## Au2 Hg1 Si1 Te4 (I4̄2m, #121)
TPSS results
remark: doubtful: it includes the strain energy of another functional's geometry
heat of formation: 0.03 eV/atom

## GeSi5N8 (F-43m), at 4 GPa
GW (G0W0 from r2SCAN) results
calculated electronic band gap: 5.19 eV